Computed values

At the r2SCAN level, MoBiF6 (space group #148) shows a V/N of 16.2 Å³/atom.
According to PBEsol, TiCu2 (space group Cmcm) has a V/N of 12.8 Å³/atom.
According to PET-OMat-S (machine-learned potential), MnFeZnAl (space group #47) has a V/N of 13.0 Å³/atom.
At the MACE-MPA-0 (machine-learned potential) level, CdGdPd2 (space group Fm-3m) shows a V/N of 20.0 Å³/atom.
According to SevenNet-l3i5 (machine-learned potential), YbCuSb (space group #186) (remark: doubtful: it relaxed to a cell whose proportions differ from the given one's by over 8%) has a V/N of 22.7 Å³/atom.
At the Stillinger-Weber (force field) level, Zn2CdHg4STe6 (space group #8) shows a V/N of 30.6 Å³/atom.
At the HSE06 level, Sr3As2 (strontium arsenide) (space group #71) shows a V/N of 40.4 Å³/atom.
According to PBEsol, ZnAl (space group P4/mmm) has a V/N of 15.3 Å³/atom.